| Crystal | Case | Theory | Remark | Energy difference ΔE with respect to N at the surface adsorption site [eV] |
|---|---|---|---|---|
| subsurface interstitial N under the Si-terminated NbSi2(10-12) surface | the most weakly bound atom of an adsorbed layer of 9.8 N atoms/nm² (10 per cell), with the others left on the surface, most stable site 2.15 to 4.3 Å deep | rev-vdW-DF2 | this method missed its lab check on pure metals; the layer reconstructs the surface, and other reconstructions may be lower | 0.82 |
| interstitial nitrogen just below the Co/Si-terminated (100) surface of CoSi | least tightly bound of 4 adsorbed N per cell (5.1 per nm²), incorporated at its most favorable site up to 2.15 Å into the slab, with the others kept on the surface | r2SCAN+rVV10 on rescaled rev-vdW-DF2 geometries | the same calculation in rev-vdW-DF2 missed its lab check on pure metals; the slab may have a lower magnetic state; magnetic, but relaxed without spin; reference state: metastable, as a structure with two adatoms bonded lies lower | 0.53 |